Simulation summary

At the r2SCAN+rVV10 (on a learned potential's structures, which DFT didn't relax again where its forces were small, with any size correction from that potential's own relaxations) level, LiVF3 [R32] (ion: Li, by: vacancy, directions: 1) shows a migration barrier for Li by vacancies of 0.70 eV.
According to r2SCAN (on a learned potential's structures, which DFT didn't relax again where its forces were small, with any size correction from that potential's own relaxations), LiCdBO3 [P-6] (ion: Li, by: vacancy, directions: 1) has a migration barrier for Li by vacancies of 0.59 eV.
According to r2SCAN (on a learned potential's structures, which DFT didn't relax again where its forces were small, with any size correction from that potential's own relaxations), LiSb(BO3)2 [P-31c] (ion: Li, by: vacancy, directions: 1) has a migration barrier for Li by vacancies of 1.00 eV.
According to r2SCAN (on a learned potential's structures, which DFT didn't relax again where its forces were small, with any size correction from that potential's own relaxations), Li2SiS3 [Cc] (ion: Li, by: vacancy, directions: 1) has a migration barrier for Li by vacancies of 0.26 eV.